Calculated properties

Ba2TiSnO6 (space group P4mm, no. 99), (001) plane strained biaxially by +1%
functional: PBE
lattice constant a: 5.831 Å
cell length c: 4.162 Å
theoretical density: 6.306 g/cm3
mean NN distance: 2.161 Å
shortest Ti nearest-neighbour distance: 1.813 Å
maximum first-shell bond length around titanium: 2.017 Å

Al3NPAs (space group P3m1), +2% biaxial strain in the (0001) plane
functional: PBEsol
calculated E_gap: 0.00 eV

VZn3 (space group Pm-3m, no. 221), (001) plane strained biaxially by -4.5%
functional: WC
lowest optical phonon frequency at Γ (imaginary shown as negative): 180.6 1/cm

AgBr (space group Fm-3m), on the lattice of AgCl
functional: r2SCAN
calculated minimum vertical band gap: 3.708 eV
lab value: unstrained AgBr (phase not stated): smallest direct gap = 4.44 eV (4.2 K, exciton peak plus binding energy, optical absorption)

ordered Si0.5Ge0.5 (space group C2/c, no. 15)
functional: r2SCAN
cell volume per atom: 21.3 Å3/atom

Zn3SeTe2 (space group P3m1, no. 156)
functional: Stillinger-Weber (force field)
cell volume per atom: 26.5 Å3/atom

FeMnSSe (space group R3m, no. 160), (10-10) plane strained biaxially by +1.2%
functional: vdW-DF
magnetic moment per atom: 1.25 μ_B/atom

CuGaI4 (space group I-4), +1.5% biaxial strain in the (001) plane
functional: PBEsol
(001) out-of-plane strain: -1.290 %

HfSiO4 (space group Cmmm, no. 65)
functional: PBEsol
εs: 21.8
lab value: HfSiO4 (amorphous): static permittivity = 11

epsilon-TiH2 (space group I4/mmm, no. 139), (001) plane strained biaxially by -1.6%
functional: r2SCAN
(001) out-of-plane strain: 2.554 %

BaSrHf2O6 (space group P4/mmm), +1.6% biaxial strain in the (110) plane
functional: PBEsol
remark: doubtful
harmonic average of the effective mass of holes over crystal directions: 1.389 m_0

Hf3Nb3CrN7 (space group Cm), +1.5% biaxial strain in the (010) plane, other dimensions held
functional: LDA
D(E) averaged from about 0.4 eV below to about 0.4 eV above EF: 0.352 states/eV per atom
elastic strain energy: 9.056 meV per atom
mean in-plane stress σ∥ (positive = tensile): 9.189 GPa